Task: estimate the PBE+U result for monoclinic ZnCdV2O7 (C2) (remark: doubtful: it includes the strain energy of another functional's geometry).
Answer: formation energy referenced to the C2/m phases of Cd2V2O7 and Zn2V2O7 7.321 meV atom⁻¹